{"compound": "Ca2Pd9Bi", "space_group": "P4/mmm", "method": "r2SCAN meta-GGA", "size of the Bi NMR quadrupolar coupling CQ [MHz]": 64.6, "max. NQR freq. (Bi) [MHz]": 10.8}
{"compound": "rhombohedral Sr6BiAl(BO3)6", "space_group": "R-3", "method": "r2SCAN meta-GGA", "size of the Bi NMR quadrupolar coupling CQ [MHz]": 78.5, "max. NQR freq. (Bi) [MHz]": 13.1, "Al-site Vzz [×10²¹ V/m²]": 0.14, "(Vxx − Vyy)/Vzz at the Al site": 0.00, "size of the Al NMR quadrupolar coupling CQ [MHz]": 0.497, "max. NQR freq. (Al) [MHz]": 0.149}
{"compound": "tetragonal ZrMo", "space_group": "P4/nmm", "method": "r2SCAN meta-GGA", "size of the Mo NMR quadrupolar coupling CQ [MHz]": 1.51, "max. NQR freq. (Mo) [MHz]": 0.453}
{"compound": "tetragonal Zr2ZnGa", "space_group": "P4/mmm", "method": "r2SCAN meta-GGA", "size of the Zn NMR quadrupolar coupling CQ [MHz]": 13.1, "max. NQR freq. (Zn) [MHz]": 3.93, "Ga-site Vzz [×10²¹ V/m²]": -5.50, "(Vxx − Vyy)/Vzz at the Ga site": 0.00, "size of the Ga NMR quadrupolar coupling CQ [MHz]": 22.7, "max. NQR freq. (Ga) [MHz]": 11.4}
{"compound": "orthorhombic NbNiAs", "space_group": "Pnma", "method": "r2SCAN meta-GGA", "size of the Ni NMR quadrupolar coupling CQ [MHz]": 5.64, "max. NQR freq. (Ni) [MHz]": 2.88, "As-site Vzz [×10²¹ V/m²]": 5.48, "(Vxx − Vyy)/Vzz at the As site": 0.01, "size of the As NMR quadrupolar coupling CQ [MHz]": 41.2, "max. NQR freq. (As) [MHz]": 20.6}
{"compound": "SrTiPt2Zn", "space_group": "I-4m2", "method": "r2SCAN meta-GGA", "size of the Ti NMR quadrupolar coupling CQ [MHz]": 4.15, "max. NQR freq. (Ti) [MHz]": 0.890, "Zn-site Vzz [×10²¹ V/m²]": 2.62, "(Vxx − Vyy)/Vzz at the Zn site": 0.00, "size of the Zn NMR quadrupolar coupling CQ [MHz]": 7.73, "max. NQR freq. (Zn) [MHz]": 2.32}
{"compound": "hexagonal Nb3V2Si3", "space_group": "P6_3/mcm", "method": "r2SCAN meta-GGA", "size of the V NMR quadrupolar coupling CQ [MHz]": 5.37, "max. NQR freq. (V) [MHz]": 1.15, "Si-site Vzz [×10²¹ V/m²]": 3.47, "(Vxx − Vyy)/Vzz at the Si site": 0.30}
{"compound": "Nb2Ru3In2", "space_group": "R-3m", "method": "r2SCAN meta-GGA", "size of the In NMR quadrupolar coupling CQ [MHz]": 125, "max. NQR freq. (In) [MHz]": 20.9}
{"compound": "ScCo2NiC", "space_group": "P4/mmm", "method": "r2SCAN meta-GGA", "size of the Co NMR quadrupolar coupling CQ [MHz]": 44.5, "max. NQR freq. (Co) [MHz]": 9.40, "Ni-site Vzz [×10²¹ V/m²]": -1.42, "(Vxx − Vyy)/Vzz at the Ni site": 0.00, "size of the Ni NMR quadrupolar coupling CQ [MHz]": 5.56, "max. NQR freq. (Ni) [MHz]": 2.78}
{"compound": "orthorhombic Ta6NbPd", "space_group": "Cmmm", "method": "r2SCAN meta-GGA", "size of the Pd NMR quadrupolar coupling CQ [MHz]": 40.2, "max. NQR freq. (Pd) [MHz]": 11.5}
{"compound": "rhombohedral K3BiPu3Se8", "space_group": "R-3m", "method": "r2SCAN+rVV10", "size of the Bi NMR quadrupolar coupling CQ [MHz]": 114, "max. NQR freq. (Bi) [MHz]": 19.1}
{"compound": "tetragonal Y5Ru2In", "space_group": "I4/mcm", "method": "r2SCAN meta-GGA", "size of the In NMR quadrupolar coupling CQ [MHz]": 15.4, "max. NQR freq. (In) [MHz]": 2.57}
{"compound": "KTl3Sb2Se6", "space_group": "C2/m", "method": "r2SCAN+rVV10", "size of the Sb NMR quadrupolar coupling CQ [MHz]": 153, "max. NQR freq. (Sb) [MHz]": 45.9}
{"compound": "TbCo2Ge2", "space_group": "I4/mmm", "method": "r2SCAN meta-GGA", "size of the Ge NMR quadrupolar coupling CQ [MHz]": 38.5, "max. NQR freq. (Ge) [MHz]": 6.41}
{"compound": "orthorhombic LaGaAl2", "space_group": "Ama2", "method": "r2SCAN meta-GGA", "size of the Ga NMR quadrupolar coupling CQ [MHz]": 7.40, "max. NQR freq. (Ga) [MHz]": 3.94}
{"compound": "tetragonal La5Sc4Ge4", "space_group": "I4/m", "method": "r2SCAN meta-GGA", "size of the Ge NMR quadrupolar coupling CQ [MHz]": 16.5, "max. NQR freq. (Ge) [MHz]": 2.68}